trigonal HgRe2O8 in P-3 was studied in r2SCAN+rVV10, where its field gradient Vzz (Hg) equals -3.02 ×10²¹ V/m², its field gradient's asymmetry (Hg) equals 0.00, its quadrupole coupling size (Hg) equals 28.3 MHz, its highest NQR line (Hg) equals 14.1 MHz and its field gradient Vzz (Re) equals -3.54 ×10²¹ V/m².

Within r2SCAN, chalcopyrite magnesium silicon nitride is found to have a hole polaron mass of 2.9 m_e.

Within r2SCAN, the 193Ir Mössbauer parameters of tetragonal ScMgIr2 in P4/mmm is found to have an isomer shift against Ir metal (Ir) of 0.45 mm/s, a quadrupole splitting (Ir) of -1.72 mm/s, a field gradient Vzz (Ir) of -10.8 ×10²¹ V/m² and a field gradient's asymmetry (Ir) of 0.43.

The Y_i defect in orthorhombic Y3ScO6 in Cmc21 (defect formation energy minimized over growth conditions) was studied in r2SCAN with HSE06 band edges (remark: further charges may be stable), where its formation energy with Fermi level at valence band top (charge +3) equals -8.36 eV, its formation energy with Fermi level at valence band top (charge +2) equals -4.69 eV and its formation energy with Fermi level at valence band top (charge +1) equals -0.22 eV.

Ni2GaO4 in Fd-3m was studied in r2SCAN+U, where its wavelength (dip in reflectance) equals 580 nm and its reflectance (dip in reflectance) equals 3 %.

Within r2SCAN+U, monoclinic BaMo2O2(P2O7)2 in P21/c (evaluated at temperature T = 300 K) is found to have a lattice thermal conductivity of 1.3 W/(m K), an isotopically pure lattice thermal conductivity of 1.3 W/(m K), a lattice thermal conductivity in 100 nm grains of 1.2 W/(m K), a lattice thermal diffusivity of 0.66 mm²/s and a heat capacity weighted anharmonic linewidth percent of frequency of 2.3.

Within r2SCAN+rVV10, Hf-terminated HfB2(0001) covered by Bi(0001) is found to have a work of adhesion (at most twice the metal's surface energy) of 0.46 J/m² and a contact angle of 0 degrees.

monoclinic Sc2Pt2Zn3 in C2/m was studied in r2SCAN, where its field gradient Vzz (Pt) equals 16.3 ×10²¹ V/m² and its field gradient's asymmetry (Pt) equals 0.05.

The 197Au Mössbauer parameters of rhombohedral BaAu6Zn12 in R-3m was studied in r2SCAN, where its quadrupole splitting (Au) equals -0.97 mm/s, its field gradient Vzz (Au) equals -8.27 ×10²¹ V/m² and its field gradient's asymmetry (Au) equals 0.82.

Within r2SCAN + SOC, orthorhombic LaFe5P3 in Cmcm is found to have an orbital moments (spins along a, La) of -0.018 μB and an orbital moments (spins along c, La) of -0.013 μB.

Within r2SCAN, tetragonal La2Pd4AuSi3 in P-4m2 is found to have a field gradient Vzz (Au) of 17.2 ×10²¹ V/m² and a field gradient's asymmetry (Au) of 0.00.

Within r2SCAN with hybrid band edges, an a-Sc0.7Sr0.3O1.35 gate dielectric on GaN (remark: a learned potential made the glass; this method missed its lab check) is found to have a hole barrier of 0.946 eV.

monoclinic Mn(SeO4)2 in C2/m (evaluated at temperature T = 300 K) was studied in r2SCAN+rVV10, where its lattice thermal conductivity (a) equals 1.1 W/(m K), its lattice thermal conductivity (b) equals 0.51 W/(m K) and its lattice thermal conductivity (c) equals 6.9 W/(m K).

Within r2SCAN+rVV10, orthorhombic CsAgHgS2 in Cmme is found to have a field gradient Vzz (Hg) of 7.12 ×10²¹ V/m², a field gradient's asymmetry (Hg) of 0.57, a quadrupole coupling size (Hg) of 66.7 MHz and a highest NQR line (Hg) of 35.1 MHz.

Within HSE06, Cl_O-Hf_Al in sapphire (aluminium oxide) (remark: shallow levels aren't counted) is found to have a highest stable charge of 2 e.

Within r2SCAN + SOC, orthorhombic CoNi5 in Cmmm is found to have a magnetic anisotropy constant of 0.23 MJ/m³, a magnetic anisotropy energy of 0.015 meV per magnetic atom, a magnetic anisotropy field of 0.54 T, a magnetic hardness parameter of 0.51 and a bound on the energy product of 219 kJ/m³.

orthorhombic EuAu2 in Imma was studied in r2SCAN, where its field gradient Vzz (Au) equals 20.5 ×10²¹ V/m² and its field gradient's asymmetry (Au) equals 0.15.

orthorhombic CuCrRhSe4 in Imma was studied in r2SCAN + SOC, where its magnetic anisotropy constant equals 0.14 MJ/m³, its magnetic anisotropy energy equals 0.12 meV per magnetic atom, its magnetic anisotropy field equals 1.7 T, its magnetic hardness parameter equals 2.01 and its bound on the energy product equals 8 kJ/m³.

orthorhombic La7P5S in Cmcm was studied in r2SCAN+rVV10, where its energy above hull equals 78 meV/atom, its cohesive energy equals 5.62 eV/atom, its states at Fermi level equals 0.43 per eV per atom, its unenhanced Sommerfeld coefficient equals 13.1 mJ/(mol K²) and its density equals 5.26 g/cm³.

Within r2SCAN, tetragonal ScFePt2 in P4/mmm is found to have a field gradient Vzz (Pt) of 15.6 ×10²¹ V/m² and a field gradient's asymmetry (Pt) of 0.55.

Within HSE06 + SOC, AgIn5Se4S4 in P-42m is found to have a undoped Seebeck coefficient (600 K) of -674 μV/K.

Within r2SCAN + SOC, tetragonal manganese trifluoride in P42/mnm is found to have an orbital moments (spins along c, Mn) of -0.005 μB and an orbital moments (spins along a, Mn) of -0.015 μB.

Substitutional vanadium on the Mg site in orthorhombic Cu2MgSiSe2S2 in Fmm2 was studied in DD-RSH-CAM, where its transition level above valence band (+1/0) equals 0.33 eV.

The N_S defect in chalcopyrite copper indium sulfide was studied in HSE06, where its transition level above valence band (0/-1) equals 0.43 eV and its transition level below conduction band (0/-1) equals 0.77 eV.

Within r2SCAN+U shifted to the HSE06 gap, monoclinic Ag5Fe2F12 in C2/m is found to have a refractive index at 589 nm of 1.80.

As measured, CsCuS6 (P-1) has a band gap of 2.2 eV. Within G0W0 and the Bethe-Salpeter equation, for the lowest exciton, which may be dark or indirect, CsCuS6 in P-1 (on the r2SCAN+rVV10 structure) (remark: estimated for the indirect exciton, with the direct one at 1.98 eV) is found to have a calculated optical gap of 1.82 eV.

As measured, FeV2O4 (Fd-3m) has a = 8.47 Å (spinel). Within PBE0, cubic FeV2O4 in Fd-3m is found to have a lattice constant a of 8.455 Å.

Within r2SCAN + SOC, holes in monoclinic La3Si3Cl2 in C2/m (remark: The undoped crystal's own electrons and holes change the coefficient by 10 μV/K or more up to 10²¹ per cm³ at 300 K, up to 10²¹ at 600 K and up to 10²¹ at 900 K, and the second set's often at heavier doping and lower temperature too. Those values, of which some even have their sign reversed, hang on the overlap, and on giving electrons and holes the same relaxation time. r2SCAN can close a real gap. HSE06 gives these bands no gap) is found to have a Seebeck coefficient at 900 K (doping 1e+18 per cm³) of -26 μV/K, a Seebeck coefficient at 900 K (doping 1e+19 per cm³) of -26 μV/K and a Seebeck coefficient at 900 K (doping 1e+20 per cm³) of -27 μV/K.

Within r2SCAN + SOC, tetragonal Fe5CoRh2 in I4/mmm is found to have a magnetic anisotropy constant of -0.18 MJ/m³ and a magnetic anisotropy energy of -0.019 meV per magnetic atom.

Substitutional vanadium on the Hf site in tetragonal Hf3GeO8 in I-42m (Wyckoff 4d, x = 0, y = 0.5, z = 0.25) was studied in r2SCAN with HSE06 band edges, where its transition level above valence band (-2/-3) equals 5.87 eV and its transition level below conduction band (-2/-3) equals 0.51 eV.

tetragonal YAsSe in I4/mmm was studied in r2SCAN, where its daylight through a 10 nm film equals 59 %.

Within GW (G0W0@HSE06), Cu2BeSnTe4 in I-4 is found to have a calculated least direct gap of 1.21 eV, a calculated band gap with spin-orbit coupling of 0.85 eV and a calculated least direct gap with spin-orbit coupling of 1.02 eV.